First-principles data

Crystal  Case  Method  Remark  Result
amorphous SiO2 with 4.1 OH per nm²  band of the bend of OH bonded to Si (the higher in wavenumber of 2 such; one mode per cell) at the reacting site after the step O-H* + SiMe3(OMe) → O-SiMe2(OMe)* + CH4, 1.5 nm² cell  PBEsol  not checked against measurements; one small patch, and a learned potential made the glass; the product may have lower forms; rough, from few k-points  infrared intensity (per cell, summed over both in-plane directions) 240 km/mol
OH–Si(111) with one OH on every atop site  band of the Mo-O stretch of O bonded to Mo and Si (mixed with the Si-O stretch of O bonded to Mo and Si; bend of OH bonded to Si; one mode per cell) at the reacting site after the step O-H* + MoO2Cl2 → O-MoO2Cl* + HCl, computational cell 1.2 nm² in area  rev-vdW-DF2  not checked against measurements; an idealized termination; the product may have lower forms  infrared intensity (per cell, field normal to the surface) 37 km/mol
amorphous InGaZnO₄ with 6.9 OH/nm²  band of the bend of OH bonded to In and Zr (the 2nd highest in wavenumber of 3 such; one mode per cell) at the reacting site after the step O-ZrCl3* + H2O → O-ZrCl2(OH)* + HCl (earlier: ZrCl4 binds at O-H and loses Cl as HCl), computational cell 1.2 nm² in area  rev-vdW-DF2  not checked against measurements; one small patch, and a learned potential made the glass; other bonds also changed, which the equation doesn't show; the product may have lower forms  infrared intensity (per cell, field normal to the surface) 57 km/mol
dimerized Ge(100)-(2×1) slab with one Ge–OH and one Ge–H bond per dimer (all Ge–OH on the same side of the row)  band of the O-H stretch of OH bonded to Ge (one mode per cell) at the reacting site after the step O-H* + Hf(NEtMe)4 → O-Hf(NEtMe)3* + HNEtMe, computational cell 1.3 nm² in area  PBEsol  not checked against measurements; the product may have lower forms  infrared intensity (per cell, field normal to the surface) 4.2 km/mol